Within HSE, the (10-10) surface of BaV2CoO8 (P-3) (4.5 Å film) is found to have a largest local magnetic moment (spin contribution) of 1.150 μB.
A Nb dopant on a Ge site in GeS2 (I-42d) (on 1 of 10 sublattice sites) was studied in GW (G0W0@HSE06), where its calculated HOMO-LUMO gap equals 1.998 eV.
Within r²SCAN+D3(BJ)-ATM, a (001) slab of Hf2N (Pnnm) (9.6 Å thick) is found to have an average DOS within approximately ±0.2 eV of the Fermi level of 0.587 states/eV per atom.
A (010) slab of ClMnS2Sb (Pnma) (7.5 Å thick) was studied in GGA-PBEsol (remark: not the ground state), where its total magnetic moment per atom equals 1.00 μB per atom.